DFT results

With r2SCAN ΔSCF on r2SCAN+rVV10 geometries, we obtain for a surface Ti atom (bonded to 6 C; 2.2 Å below the surface's top heavy atom; one of 13 alike) of bare TiC(100) (remark: its lab check passed, but had no case like this) a Ti 2p3/2 binding energy shift relative to the substrate peak of 0.02 eV, an initial-state part of BE(Ti 2p3/2) − BE(substrate Ti 2p3/2) of 0.02 eV and a Ti 2p3/2 final-state shift vs. the substrate line of 0.00 eV.

With PBEsol ΔSCF on r2SCAN+rVV10 geometries, we obtain for a surface Ti atom (bonded to 6 O; 1.5 Å below the adsorbate-free surface's top heavy atom) beside the adsorbed product of the step O-TiCl3* + H2O → O-TiCl2(OH)* + HCl (earlier: TiCl4 binds at O-H and loses Cl as HCl) on hydroxylated anatase TiO2(001), with 4.7 terminal OH per nm² (coverage 0.78 per nm²) (remark: its lab check passed, but had no case like this; the real surface's full reconstruction is left out; the product may have lower forms; less sure for a transition metal in a compound) a Ti 2p3/2 binding energy shift relative to the substrate peak of 0.10 eV.